Calculated properties

KScNpCl6 (C2/c), Mössbauer hyperfine parameters of 237Np by DFT (r2SCAN) -> Np IS vs. NpAl2 35 mm/s
Na2PbNpI8 (P2/m), Mössbauer hyperfine parameters of 237Np by DFT (r2SCAN) -> Np IS vs. NpAl2 3 mm/s